DFT results

Within PBEsol ΔSCF on r²SCAN+rVV10 geometries, an O atom (in C9H17N2O3Zr; bonded to H and O; accepting an H bond from O, donating an H bond to O) of the adsorbed product of the step O-Zr(C5H5)(NMe2)2* + O3 → O-Zr(C5H5)(NMe2)(NMeCH2-OOOH)* (earlier: ZrCp(NMe2)3 binds at O-H and loses NMe2 as HNMe2) on hydroxylated monoclinic ZrO2(-111) surface (4.5 bridging OH/nm²) (surface coverage 0.75 nm⁻²) (remark: its lab check passed, but had no case like this; the product may have lower forms; less sure, as electrons probably drifted into a level that the hole pulls down) is found to have a core-level O 1s binding energy (from the vacuum level of the adsorbate-free surface, calibrated to one measured line) of 538.36 eV and a core-level O 1s binding-energy shift (relative to the substrate's own line) of 3.53 eV. A tungsten-on-titanium substitution in rutile TiO2 (space group No. 136) (total spin moment of 1 μB in the +1 charge state and 2 μB in the 0 charge state) was studied in DD-r²SCAN (remark: depends on the cell's size), where its transition level above valence band (+1/0) equals 3.16 eV and its transition level below conduction band (+1/0) equals 0.31 eV. Within RPBE on r²SCAN geometries, the recoil ejection of S from the surface of initially adsorbate-free Mo(100) slab with S added at an areal density of 5.1 nm⁻² (outermost S atom with 5 S-Mo bonds to the surface, recoil along the outward surface normal, 0.79 nm² cell, 0 K) (remark: the same calculation in r2SCAN missed its lab check on differences between elements' cohesive energies) is found to have a frozen-atom removal energy (to take neutral S far away with every atom frozen) of 6.18 eV. Mg on Si's site next to interstitial O in 4H-SiC (space group P63mc) (4H polytype, charge +1, spin 1/2, on the quasi-cubic site of Si, about C1 symmetry, nucleus: Si with 4 C at 1.86 to 1.90 Å, 1.87 Å from the atom with the most spin) was studied in r²SCAN on HSE06 geometries (remark: the isotropic part lacks core polarization), where its isotropic ²⁹Si hyperfine coupling a equals 26.4 MHz and its axial ²⁹Si hyperfine coupling b (A∥ = a + 2b) equals 0.51 MHz.